bare amorphous HfO2 surface, reaction Ru(tmm)(CO)3 → Ru(tmm)(CO)2* + CO (Ru(tmm)(CO)3 = tricarbonyl(trimethylenemethane)ruthenium) at a full inhibitor layer of aniline (bound by aniline → C6H6N* + H*; 1.7 per nm²), surface cell area 1.19 nm² | r2SCAN+rVV10 (remark: not checked against measurements; one patch of a glass that a learned potential made) | reaction energy (from the separated reactants to the adsorbed products) 0.54 eV | reaction energy (from the separated reactants to the separated products) 0.66 eV
amorphous SiO2 with 4.1 OH per nm², reaction O-[C3H9Si]* + AlH3(NMe3) → O-AlH2(NMe3)* + [C3H9Si]H (AlH3(NMe3) = trihydrido(trimethylamine)aluminium) at a full inhibitor layer of (dimethylamino)trimethylsilane (bound by SiMe3(NMe2) + H* → SiC3H9* + C2H7N; 2.8 per nm²), less one molecule per cell,, 1.45 nm² cell | optB88-vdW//r2SCAN+rVV10 (remark: not checked against measurements; one patch of a glass that a learned potential made; the slab has a lower form) | reaction energy (from the separated reactants to the adsorbed products) -1.10 eV | reaction energy (from the separated reactants to the separated products) -0.35 eV